With PET-OMat-S (machine-learned potential), we obtain for neutral H in an interstitial position (H_i) in Co9B2Ge4 (space group I-42m) (30-atom supercell, referenced to the pure elements) a defect formation energy of 0.26 eV.